First-principles data

1. MgMn2O8 (P-3m1), sheet, 1 layer: r2SCAN+D3(BJ) enthalpy of formation -1.46 eV per atom
2. La4YGa5 (P4/mmm), (101) surface, 7.2 Å film: r2SCAN WF 3.34 eV
3. TiZn6 (0001) surface (R-3m, rhombohedral), 13.8 Å film: LDA average DOS within approximately ±0.2 eV of the Fermi level 0.474 states/eV per atom
4. Nb2Mo6C3N5 (P3m1), W substituting for Mo (site 2 of 6), 16.7% W: r2SCAN average DOS within approximately ±0.4 eV of the Fermi level 0.308 states/eV per atom
5. Nb3Ti5C8 (R3m), B substituting for C (site 2 of 8), 12.5% B: r2SCAN+rVV10 average DOS within approximately ±0.4 eV of the Fermi level 0.241 states/eV per atom
6. Cu2HgSiSe2Te2 (Fmm2, orthorhombic), point defect Vac_Si^{×}, 32-atom cell, from the pure elements: PET-OMAD-S (machine-learned potential) formation energy E_f 1.66 eV
7. ordered CdSe0.6Te0.4 (R3m, rhombohedral): PBEsol enthalpy of formation -0.48 eV per atom
8. WAlO4 (C2/m, monoclinic), point defect Ir_W, 1 in 6: OFR2 total spin moment ms of the cell 1 μB, largest on-site spin moment 0.515 μB